Computed values

Q: What does PBEsol give for Fe$_{2}$Ni$_{3}$Ge [P-3m1, #164] (at 4.5 GPa)?
A: The net magnetic moment is 0.95 μB/atom.

Q: What does PBEsol give for Ba$_{3}$SiAlSn$_{2}$ [Imm2, #44]?
A: The volume is 33.1 Å³/atom.

Task: estimate the CHGNet 0.3.0 (machine-learned potential) result for AuInS$_{2}$ [P4$_{2}$/m, #84] (+1% (001) biaxial strain, out-of-plane dimension fixed).
Answer: energy relative to the unstrained cell 0.191 meV/atom and mean in-plane stress, positive in tension 0.096 GPa

Task: estimate the r2SCAN result for PdNiSn$_{2}$ [P4mm, #99].
Answer: density 9.300 g/cm³, mean distance to the nearest neighbour 2.631 Å, lattice constant a 3.660 Å, lattice constant c 5.365 Å and mean distance from the Sn site to its 10 nearest neighbours 2.906 Å